* monoclinic mercury vanadium oxide (Hg3V2O6) (C2/m, monoclinic): HSE06 hole Fermi surface complexity factor (HSE06) 3.2, hole mass mh along the lowest-mass direction with the HSE06 hybrid functional 0.58 m_0, maximum effective mass of holes over all directions with the HSE06 hybrid functional 7.04 m_0, minimum same-k energy spacing between the topmost valence band and the next near the valence band maximum in HSE06 1.73 eV, assured Nv*K* for holes (HSE06) 3.2, assured HSE06 hole DOS effective mass 1.81 m_0
* triclinic sodium vanadium molybdenum oxide (NaVMoO6) (P1, triclinic): HSE06 calculated minimum direct band gap 3.23 eV